{"formula": "argutite (germanium dioxide)", "case": "Cr_Ge defect, charge -1, spin 3/2, about D2h symmetry, nucleus: Ge with 6 O at 1.86 to 1.94 Å, 3.41 Å from the atom with the most spin, mean of 4 alike", "xc": "PBEsol on HSE06 geometries", "germanium-73 quadrupole coupling constant (QCC) [MHz]": 11.0, "integrated spin magnetization in the atom's Voronoi volume [electrons]": 0.003}